Calculated properties

At the BEEF-vdW level, KAuSe (space group Cmcm, orthorhombic) shows a formation energy per atom of -0.78 eV per atom.
According to PBEsol, ordered W<sub>0.5</sub>Mo<sub>0.5</sub>Al (space group Pm, monoclinic) has a formation energy per atom of -0.08 eV per atom.
At the PBEsol level, ordered Rb<sub>0.5</sub>K<sub>0.5</sub>ZnSb (space group P-3m1, trigonal) shows a formation energy per atom of -0.36 eV per atom.
According to PET-MAD-S 1.6 (machine-learned potential), CsBrF (space group I4/mmm, tetragonal) has a formation energy per atom of -2.06 eV per atom.
At the SevenNet-l3i5 (machine-learned potential) level, InAl<sub>3</sub>N<sub>3</sub>As (space group P3m1, trigonal) (remark: doubtful: it relaxed to a cell whose proportions differ from the given one's by over 8%) shows a formation energy per atom of -0.56 eV per atom.
At the SOGGA11 level, Ta3GaC2 (space group P63/mmc) shows a formation energy per atom of -0.77 eV per atom.
At the r2SCAN+rVV10 level, Ca<sub>3</sub>YLu<sub>2</sub>Co<sub>6</sub> (space group Cmmm, orthorhombic) shows a formation energy per atom of 0.30 eV per atom.
According to r2SCAN+SOC, Zr3Ru (space group Immm) has a formation energy per atom of -0.33 eV per atom.
At the r2SCAN level, SrCuSi (space group P63/mmc) shows a formation energy per atom of -0.39 eV per atom.
Experiment gives AlAs (zincblende, F-43m) a formation enthalpy of -116.3 kJ/mol (300 K). According to PET-MAD-S 1.6 (machine-learned potential), rock-salt AlAs has a formation energy per atom of -0.26 eV per atom.
According to MACE-MPA-0 (machine-learned potential), ScZnAsO (space group R-3m, rhombohedral) has a formation energy per atom of -1.70 eV per atom.
According to PBEsol, MoFe3Si2 (space group P4/mmm) has a formation energy per atom of -0.46 eV per atom.
According to rVV10, HfSSe (space group P3m1, trigonal) has a formation energy per atom of -1.48 eV per atom.
According to PBEsol, Ni<sub>2</sub>CuAl<sub>3</sub> (space group P-3m1, trigonal) has a formation energy per atom of -0.54 eV per atom.
At the PBEsol level, RuAsSe (space group P21/c) shows a formation energy per atom of -0.46 eV per atom.
According to LDA, Heusler ScAu<sub>2</sub>Al has a formation energy per atom of -0.80 eV per atom.
According to HSE06, ordered Hg<sub>0.5</sub>Zn<sub>0.5</sub>SnSb<sub>2</sub> (space group I-4, tetragonal) has a formation energy per atom of -0.07 eV per atom.
At the PBEsol level, ordered Mg<sub>0.6</sub>Cd<sub>0.4</sub>O (space group C2/m, monoclinic) shows a formation energy per atom of -2.02 eV per atom.
According to LDA, ordered Ga<sub>0.5</sub>Al<sub>0.5</sub>P<sub>0.5</sub>Sb<sub>0.5</sub> (space group P222<sub>1</sub>, orthorhombic) has a formation energy per atom of -0.28 eV per atom.
At the RPA@r2SCAN level, AgSnBi (space group F-43m) shows a formation energy per atom of 0.12 eV per atom.
According to vdW-DF-C09, ScPt3Al2 (space group P4/mmm) has a formation energy per atom of -1.10 eV per atom.
At the PBEsol level, KTlO<sub>2</sub> (space group R3m, rhombohedral) shows a formation energy per atom of -1.10 eV per atom.
At the PBEsol level, Mo<sub>2</sub>H (space group C2/m, monoclinic) shows a formation energy per atom of 0.06 eV per atom.
Experiment gives SnO2 (tetragonal, P42/mnm) a formation enthalpy of -580.7 kJ/mol (298 K). According to optB86b-vdW, SnO<sub>2</sub> (space group Ibam, orthorhombic) (remark: doubtful: it includes the strain energy of another functional's geometry) has a formation energy per atom of -1.50 eV per atom.